First-principles data

PBEsol gives ordered Cd₀.₅Hg₀.₅S₀.₅Te₀.₅ [Pmm2, #25] a volume of 30 Å³ per atom.